HSE06 on r²SCAN geometries predicts that an O atom (bonded to 4 Zn; 3.96 Å from the defect) at interstitial H (charge +1; as a hydroxyl; nearest metals Zn at 2.4 Å, Zn at 2.6 Å, Zn at 2.6 Å, Zn at 2.6 Å and Zn at 2.7 Å) in a-GaZnO (Ga:Zn = 1:5) (remark: such values missed their lab check; a learned potential made the glass) has a quadrupole coupling C_Q of ¹⁷O of 1.63 MHz.
r2SCAN meta-GGA predicts that an O atom (bonded to 2 Ga and 2 Zn; 3.91 Å from the defect) at an O vacancy (charge +2; the missing O was bonded to 1 Ga and 2 Zn; nearest metals Zn at 2.4 Å, Zn at 2.5 Å, Ga at 2.7 Å, In at 2.9 Å and Ga at 3.4 Å) in amorphous In-Ga-Zn oxide (In:Ga:Zn = 5:1:3) (remark: such values missed their lab check; a learned potential made the glass) has a quadrupole coupling C_Q of ¹⁷O of 3.41 MHz and a field-gradient asymmetry η of 0.75.